DFT results

At the DD-PBE0 on HSE06 geometries level, the complex formed by titanium substituting for zirconium and an oxygen monovacancy in monoclinic zirconia (charge +1, spin 1/2, on the O site with 3 Zr at a mean 2.09 Å, about C1 symmetry, nucleus: O with 2 Zr at 2.00 to 2.12 Å and 1 Ti at 2.11 Å, 2.11 Å from the atom with the most spin) shows an isotropic ¹⁷O hyperfine coupling a of 3.52 MHz, an axial ¹⁷O hyperfine coupling b (A∥ = a + 2b) of -2.16 MHz and a net spin on the atom (in its Voronoi cell) of 0.016 electrons. According to r2SCAN on HSE06 geometries, interstitial Ni in α-Al2O3 (R-3c) (charge +1, spin 1/2, about Ci symmetry, nucleus: O with 4 Al at 1.88 to 2.05 Å and 1 Ni at 2.01 Å, 2.01 Å from the atom with the most spin, mean of 4 alike) (remark: in a test radical the isotropic part was over 25% off the all-electron value) has an isotropic ¹⁷O hyperfine coupling a of -32.6 MHz and an axial ¹⁷O hyperfine coupling b (A∥ = a + 2b) of -7.44 MHz. At the r2SCAN on HSE06 geometries level, the complex formed by silicon substituting for hafnium and zirconium substituting for hafnium in monoclinic hafnium oxide (charge -1, spin 1/2, about C1 symmetry, nucleus: O with 1 Si at 1.70 Å, 1 Hf at 2.12 Å and 1 Zr at 2.14 Å, 1.7 Å from the atom with the most spin) (remark: in a test radical the isotropic part was over 25% off the all-electron value) shows an isotropic ¹⁷O hyperfine coupling a of -33.0 MHz and an axial ¹⁷O hyperfine coupling b (A∥ = a + 2b) of -7.52 MHz. According to r2SCAN on HSE06 geometries, C on O's site next to Sc on Hf's site in HfZrO4 (Pc) (polar orthorhombic phase, Hf and Zr in alternate (001) planes, charge 0, spin 1/2, on the O site with 2 Hf and 1 Zr at a mean 2.11 Å, about C1 symmetry, nucleus: O with 2 Hf at 2.13 to 2.18 Å and 2 Zr at 2.16 to 2.28 Å, 4.39 Å from the atom with the most spin) (remark: this charge is never the stable one; in a test radical the isotropic part was over 25% off the all-electron value) has an isotropic ¹⁷O hyperfine coupling a of -10.2 MHz and an axial ¹⁷O hyperfine coupling b (A∥ = a + 2b) of -3.42 MHz.